DFT results

Compound & System & Method & Remark & Result \\
\hline
an O vacancy in amorphous In-Ge oxide (In:Ge = 5:1) & mean over sites & HSE06 (relaxed in HSE06) & a learned potential made the glass; not checked against measurements & lowest single-hop barrier (charge +2, the vacancy moves) 0.63 eV \\
2H-aluminium nitride & vacancy–B complex (VN–BAl), net spin 1 μB at charge -2 and 0 μB at charge -3, in a metastable form at charge -2 & r2SCAN & it has rearranged away from the named sites; one charge is never the lowest (negative U); the same atoms are lower as another defect; such values missed their lab check & emission width at 0 K (hole capture at charge -3) 0.49 eV \\